Computed values

Q: What does TASK on r²SCAN geometries give for 4H-SiC (P63mc) with Ga on 2.08% of the C sites (1.0×10²¹ cm⁻³) (periodic array of neutral dopants, site beside 4 Si (hexagonal), at the undoped r2SCAN lattice, site symmetry 3m, no spin-orbit coupling) (remark: not checked against measurements; another form is close in energy, and other methods may prefer it; the valence band edge is ill-defined)?
A: The calculated mean energy of the second-lowest minority-spin Ga p level in the gap (above the valence band edge) is 1.17 eV, the calculated bottom of the second-lowest minority-spin Ga p level in the gap (above the valence band edge) is 1.08 eV, the calculated top of the second-lowest minority-spin Ga p level in the gap (above the valence band edge) is 1.25 eV, the filling of the second-lowest minority-spin Ga p level in the gap is 51 % and the share on Ga of the second-lowest minority-spin Ga p level in the gap is 31 %.